compound; case; functional; remark; ΔE relative to AbA Bc stacking [meV per unit cell]; interlayer distance between facing atomic planes [angstrom]; Δφ (electrostatic potential in vacuum, above minus below) [mV]
bilayer of boron phosphide on WSSe (S-W-Se from the bottom) midway between AbA Bc and AbA Ca stacking; stacking notation starts at the bottom, capitals mark anions, common in-plane lattice imposed on the layers; LDA; not checked against measurements; 34.93; 3.493; 788.4